DFT results

crystal, symmetry, method, result, experimental value
PdF2-type magnesium fluoride, -, r2SCAN, density ρ 3.44 g cm⁻³; energy relative to the most stable decomposition products 57 meV per atom; cohesion energy 4.93 eV per atom, "MgF2 (P42/mnm): density = 3.18 g/cm³ (Irtran-1), cohesive energy = 4.91 eV per atom (heats of formation)"
CoIr4, "I4/m, #87", r2SCAN, density ρ 20.15 g cm⁻³; energy relative to the most stable decomposition products 6 meV per atom; cohesion energy 6.64 eV per atom; density of states at the Fermi energy 0.77 per eV per atom, -
Ca2Ti3O8, "C2/m, #12", r2SCAN, density ρ 3.66 g cm⁻³; energy relative to the most stable decomposition products 8 meV per atom; cohesion energy 6.56 eV per atom, -
Mg5Te4Se, P3m1, r2SCAN+rVV10, density ρ 3.71 g cm⁻³; energy relative to the most stable decomposition products 19 meV per atom; cohesion energy 3.28 eV per atom, -
MgZn2Te3, Imm2, r2SCAN, density ρ 4.92 g cm⁻³; energy relative to the most stable decomposition products 14 meV per atom; cohesion energy 2.63 eV per atom, -
LiMn2F7, "C2/c, #15", r2SCAN+U, density ρ 3.63 g cm⁻³; energy relative to the most stable decomposition products 13 meV per atom, -
Sr15PbCo8Nb8O48, "F-43m, #216", r2SCAN+U, density ρ 6.19 g cm⁻³; energy relative to the most stable decomposition products 9 meV per atom, -
HgAs2, "P-3m1, #164", r2SCAN+D4, density ρ 7.09 g cm⁻³, -
ordered In0.75Ga0.25Bi, "P-43m, #215", r2SCAN+rVV10, density ρ 8.02 g cm⁻³; energy relative to the most stable decomposition products 85 meV per atom; cohesion energy 2.59 eV per atom; density of states at the Fermi energy 0.55 per eV per atom, -
BaTi4O9 (barium tetratitanate), "Pmmn, #59", r2SCAN, density ρ 4.50 g cm⁻³; energy relative to the most stable decomposition products 9 meV per atom; cohesion energy 6.67 eV per atom, density = 4.55 g/cm³ (298 K)
Pd2Zn, "Pnma, #62", r2SCAN, density ρ 10.73 g cm⁻³; energy relative to the most stable decomposition products -22 meV per atom; cohesion energy 3.69 eV per atom; density of states at the Fermi energy 0.23 per eV per atom, -
PaHfTc2, "Fm-3m, #225", r2SCAN+rVV10, density ρ 13.58 g cm⁻³; energy relative to the most stable decomposition products 75 meV per atom; cohesion energy 7.09 eV per atom; density of states at the Fermi energy 0.63 per eV per atom, -